According to PBEsol interface line-up with HSE06 oxide band edges, WC on 2.4 nm HfO2 and 0.7 nm SiO2, cap plane with 1 Sc, oxygen plane with 3 N has an effective work function (EWF) of 4.56 eV.